Simulation summary

| formula | symmetry | method | result | measured |
|---|---|---|---|---|
| RbAu2 | Fd-3m | r²SCAN | density 11.10 g/cm³; energy above competing phases 90 meV/atom; cohesive energy 2.76 eV/atom; states at Fermi level 0.30 per eV per atom | - |
| Li7BiO6 | R3 | r²SCAN | density 4.29 g/cm³; energy above competing phases 16 meV/atom; cohesive energy 3.98 eV/atom | - |
| MgHgCd | I4mm | r²SCAN | density 8.76 g/cm³; energy above competing phases 43 meV/atom; cohesive energy 1.19 eV/atom; states at Fermi level 0.25 per eV per atom | - |
| Y4O5S | P-3m1 | rev-vdW-DF2 | density 5.23 g/cm³; energy above competing phases 31 meV/atom | - |
| LiBeAlF6 | P1 | r²SCAN | density 2.34 g/cm³; energy above competing phases 92 meV/atom; cohesive energy 5.09 eV/atom | - |
| Mg2RhPt | Fm-3m | r²SCAN | density 9.61 g/cm³; energy above competing phases -12 meV/atom; cohesive energy 4.37 eV/atom; states at Fermi level 0.33 per eV per atom | - |
| orthorhombic CaTiO3 | Pnma | r²SCAN | density 4.05 g/cm³; cohesive energy 6.51 eV/atom | density 4.1 g/cm³ (orthorhombic phase II, 298 K) |
| MgGa2ZrN4 | R3m | GGA-PBEsol | density 5.39 g/cm³ | - |
| TeOF2 | P2_12_12_1 | r2SCAN+rVV10 | density 5.16 g/cm³; energy above competing phases 29 meV/atom; cohesive energy 3.62 eV/atom | - |
| NaMnBi | P6_3mc | r2SCAN+rVV10 | density 6.33 g/cm³; cohesive energy 2.58 eV/atom | - |
| strontium aluminosilicate | P-3 | r²SCAN | density 3.04 g/cm³; energy above competing phases 7 meV/atom; cohesive energy 6.42 eV/atom | SrAl2Si2O8 (phase not stated): density 3.12 g/cm³ |
| Zr6AgBi2 | P-62m | GGA-PBEsol | density 8.84 g/cm³; states at Fermi level 0.83 per eV per atom | - |
| SrGaAlO4 | P1 | r²SCAN | density 4.18 g/cm³; cohesive energy 5.68 eV/atom | - |
| RbBiTi2O6 | Amm2 | LDA | density 6.73 g/cm³ | - |
| Zn2NCl | Pna2_1 | r²SCAN | density 4.43 g/cm³; energy above competing phases -109 meV/atom; cohesive energy 2.90 eV/atom | - |
| YPt3H | R3m | GGA-PBEsol | density 15.75 g/cm³; states at Fermi level 0.043 per eV per atom | - |